{"formula": "V8Cr (101) surface", "sg": "I4/mmm", "case": "11.1 Å slab", "xc": "HISS", "calculated electronic band gap [eV]": 0.00}
{"formula": "ZrCoBC", "sg": "P4/nmm", "case": "(100) surface, 8.4 Å film", "xc": "DFT-HSE06", "calculated electronic band gap [eV]": 0.00}
{"formula": "SrAg2Te2 (100) surface", "sg": "I4/mmm", "case": "8.4 Å slab", "xc": "HISS", "calculated electronic band gap [eV]": 1.23}
{"formula": "Rh4PtGa5 (110) surface", "sg": "P4/mmm", "case": "8.3 Å slab", "xc": "DFT-HSE06", "calculated electronic band gap [eV]": 0.00}
{"formula": "DyAu2Al2", "sg": "P4/nmm", "xc": "DFT-HSE06", "calculated electronic band gap [eV]": 0.00}
{"formula": "Sc3RuPt2", "case": "film, in (10-10) orientation,, t_film ≈ 12 Å, surface ∥ parent {211}_cubic", "xc": "MS1", "calculated electronic band gap [eV]": 0.00}
{"formula": "Co3Ag2Al", "sg": "C2/m", "xc": "DFT-PBEsol", "calculated electronic band gap [eV]": 0.00}
{"formula": "Li2SrSnSe4 (100) surface", "sg": "I-42m", "case": "7.0 Å slab", "xc": "HISS+SOC", "calculated electronic band gap [eV]": 3.47}